When one He atom in amorphous SiO2 is calculated with r²SCAN+rVV10 (remark: a learned potential made the glass), the median of ETS − E_gas for permeation over 5 cells (TS: highest point of the easiest path through the glass, gas: free-gas reference state) is 0.18 eV, the permeation barrier including zero-point energy, from the gas phase to the top of the easiest path through the glass (median over 5 cells) is 0.22 eV, the 5-cell median of the bottleneck energy on the easiest diffusion path through the glass, relative to the most stable site is 0.22 eV and the ZPE-corrected diffusion barrier (highest point on the lowest-barrier path through the glass, relative to the most stable site, median of 5 cells) is 0.25 eV.